Formula  Space group  Theory  Calculated band gap [eV]
Zr₄Cu₃  R3̄m  r2SCAN  0.00